DFT results

PtRhCaSi₂ (I4̄m2) / r2SCAN / nearest-neighbour bond length d(Pt–Si): 2.42 angstrom / nearest-neighbour bond length d(Rh–Si): 2.42 angstrom / nearest-neighbour bond length d(Ca–Si): 3.13 angstrom
GaZn₂V₂ (Cmcm) / r2SCAN / distance between nearest vanadium atoms: 2.53 angstrom / distance between nearest zinc atoms: 2.53 angstrom / nearest-neighbour bond length d(V–Ga): 2.63 angstrom
GePS (Pnna) / r²SCAN+rVV10 / nearest-neighbour bond length d(Ge–S): 2.22 angstrom / distance between nearest phosphorus atoms: 2.22 angstrom
CoCuS₄ (P2₁/c) / r2SCAN / distance between nearest sulfur atoms: 2.05 angstrom / nearest-neighbour bond length d(Co–S): 2.30 angstrom / nearest-neighbour bond length d(Cu–S): 2.39 angstrom
Bi₂LaK₃Te₆ (C2/m) / r²SCAN+rVV10 / nearest-neighbour bond length d(Bi–Te): 3.16 angstrom / nearest-neighbour bond length d(La–Te): 3.24 angstrom / nearest-neighbour bond length d(K–Te): 3.47 angstrom
W₄O₂₄P₅ (Cc) / r²SCAN+U / nearest-neighbour bond length d(P–O): 1.50 angstrom / nearest-neighbour bond length d(W–O): 1.68 angstrom
TcPaSiH₂ (Cmcm) / r2SCAN / nearest-neighbour bond length d(Tc–H): 1.77 angstrom / nearest-neighbour bond length d(Pa–H): 2.25 angstrom / nearest-neighbour bond length d(Tc–Si): 2.61 angstrom
PtNiFe₂ (I4/mmm) / r2SCAN / distance between nearest iron atoms: 2.61 angstrom / nearest-neighbour bond length d(Ni–Pt): 2.61 angstrom